NiO2 in R-3m (at 300 K) was studied in r2SCAN+U+rVV10, where its frequency ω at which the normalized cumulative κL reaches 50% equals 167 1/cm and its frequency ω at which the normalized cumulative κL reaches 90% equals 320 1/cm.